Within r²SCAN's bands with HSE06's correction to the gap (without spin-orbit coupling), FeSi-type osmium monosilicide (temperature: 300, doping: 20) is found to have a theoretical signed gap of the bands employed (below zero for overlapping bands) of 1.13 eV.

CsSn (C2/c) (temperature: 300, doping: 20) was studied in r²SCAN's bands with HSE06's correction to the gap (without spin-orbit coupling), where its theoretical signed gap of the bands employed (below zero for overlapping bands) equals 1.49 eV.

delafossite CuRhO2 (R-3m) (temperature: 300, doping: 21) was studied in DFT-r2SCAN, where its theoretical signed gap of the bands employed (below zero for overlapping bands) equals 0.99 eV.